Calculations on CrNi (Pm-3m) with DFT-LDA yield a calculated band-gap energy of 0.0 eV. Calculations on Hf3NbO8 (P-4m2) with DFT-LDA (remark: doubtful: it includes the strain energy of another functional's geometry) yield an E_form of -3.6 eV/atom. With SevenNet-l3i5 (machine-learned potential), we obtain for K2Li2RhO4 (C2/m) a lowest ω_opt(Γ) (< 0 if imaginary) of 78.08 1/cm. With r2SCAN+D3(BJ), we obtain for ordered MoSSe0.5Te0.5 (P3m1) ((0001) in-plane biaxial strain of -2%) (remark: without LO-TO splitting) a highest phonon wavenumber at q = 0 (without LO–TO splitting) of 444 1/cm. With DFT (PBEsol), we obtain for GaMn6Pb5Zr (P-6m2) (lattice fixed to that of ZrMn6GaGe5) a mean nearest-neighbour distance of 2.502 Å and a first-shell ⟨d⟩ at the Pb site of 2.557 Å. With PBEsol+SOC, we obtain for ZrNbMnFe (F-43m) a N(E) within ~0.2 eV of E_F of 0.525 states/eV per atom. Calculations on ordered Sr0.5Ca0.5Ti2O5 (P1) ((100) in-plane biaxial strain of -2%) with hybrid DFT (HSE06) yield an atomic volume of 13 Å3/atom. Calculations on Br7K3Si (P4/mbm) with DFT (PBEsol) yield an E_form of -1.4 eV/atom.